Simulation summary

Compound & Space group & Case & Functional & Remark & Result \\
\hline
HgIn2PbI4 & C2/m & - & GGA-PBEsol & - & directionally averaged hole effective mass (harmonic mean) 0.299 m0 \\
SnHfS4 & Pmc21 & atomically thin sheet, 2-layer stack & rVV10 & doubtful: the gap is so narrow that the bands may be inverted & directionally averaged hole effective mass (harmonic mean) 0.319 m0 \\
Bi2Te3 (dibismuth tritelluride) & R3m & atomically thin sheet, 1L nanosheet & LDA & - & directionally averaged hole effective mass (harmonic mean) 0.224 m0 \\
BiCsSSe & R3m & - & r²SCAN & doubtful & directionally averaged hole effective mass (harmonic mean) 0.762 m0 \\
Sb2Si3S9 & P63/m & - & r²SCAN & - & directionally averaged hole effective mass (harmonic mean) 1.935 m0 \\
SrZn2P2 & I4/mmm & - & r2SCAN+D4 & - & directionally averaged hole effective mass (harmonic mean) 0.328 m0 \\
SrO3 & Aea2 & - & mBEEF & - & directionally averaged hole effective mass (harmonic mean) 2.298 m0 \\
ZnCaTeO5 & C2/c & - & BEEF-vdW & - & directionally averaged hole effective mass (harmonic mean) 2.091 m0 \\
TiBrCl & Cm & - & LDA & doubtful & directionally averaged hole effective mass (harmonic mean) 0.912 m0 \\
Mg2HgCdSSe3 & Cm & - & GGA-PBEsol & - & directionally averaged hole effective mass (harmonic mean) 0.263 m0; mixing energy relative to Cd2Mg2SSe3 and Hg2Mg2SSe3 in the P3m1 structure 1.252 meV/atom \\
AlAgS2O8 & C2/m & - & HLE17 & doubtful & directionally averaged hole effective mass (harmonic mean) 3.379 m0 \\
CaPb3O2Po2 & Imma & - & r²SCAN & doubtful & directionally averaged hole effective mass (harmonic mean) 0.267 m0 \\
SnGe5Se3Te2S & Cm & - & r²SCAN & - & directionally averaged hole effective mass (harmonic mean) 0.092 m0 \\
Al2Ca2SiGeO8F2 & C2 & - & HSE & - & directionally averaged hole effective mass (harmonic mean) 2.455 m0; shear modulus (VRH average) 74.95 GPa; polycrystalline Young's modulus (Hill) 188.3 GPa; mixing energy relative to CaAlSiO4F and CaAlGeO4F in the C2/c structure 3.668 meV/atom; Voigt-Reuss-Hill Poisson ratio ν_VRH 0.256; vL (polycrystal) 7.824 km/s \\
CdTlAsBr6 & P312 & - & r2SCAN+SOC & - & directionally averaged hole effective mass (harmonic mean) 1.419 m0 \\
LaH2I & P-3m1 & - & LDA (VWN) & - & directionally averaged hole effective mass (harmonic mean) 1.130 m0 \\
SiGeS4 & P21 & - & HSE06+D3(BJ) & - & directionally averaged hole effective mass (harmonic mean) 1.499 m0 \\
Sb2STe2 & R-3m & - & r2SCAN+rVV10 & doubtful: the gap is so narrow that the bands may be inverted & directionally averaged hole effective mass (harmonic mean) 0.102 m0 \\
Al2Ag2STe3 & C2 & - & HSE & - & directionally averaged hole effective mass (harmonic mean) 0.344 m0 \\
AuAsO4 & I-4 & - & PBEsol+D3(BJ) & - & directionally averaged hole effective mass (harmonic mean) 3.425 m0 \\
HfTiO4 & P2/c & - & r²SCAN & doubtful: the cells may differ in a second way, such as a distortion that only some of them made, so their differences needn't come from the stated change & directionally averaged hole effective mass (harmonic mean) 2.128 m0 \\
Nb3Sc6LiNa2N12 & Fmm2 & - & r²SCAN & doubtful & directionally averaged hole effective mass (harmonic mean) 1.473 m0 \\
Li4Si2TeSe4S & Cm & - & r²SCAN & - & directionally averaged hole effective mass (harmonic mean) 1.287 m0; mixing energy relative to Li2SiSe2S and Li2SiTeSe2 in the Cmc21 structure 11.46 meV/atom \\
Ag3LiCl4 & I-42m & - & GGA-PBEsol & - & directionally averaged hole effective mass (harmonic mean) 1.563 m0; 50th-percentile optical transition energy 7.929 eV \\